First-principles data

## bare Co(0001), surface Co atom (bonded to H and 9 Co, and to O of the adsorbate; 0.1 Å above the adsorbate-free surface's top heavy atom) beside the adsorbed product of the step OH* → O* + H* (earlier: OH is adsorbed alone), coverage 1.19 per nm²
RPBE ΔSCF on r2SCAN+rVV10 geometries results
remark: the product may have lower forms; about the mean of a spin-split line
core-level Co 2p3/2 binding-energy shift (relative to the substrate's own line): -0.03 eV